Calculated properties

Crystal & Symmetry & Case & Method & Net moment [μB/atom] \\
\hline
SrVSb2 & I4/mmm & on the lattice of SrVBi2 & GGA-PBEsol & 0.71 \\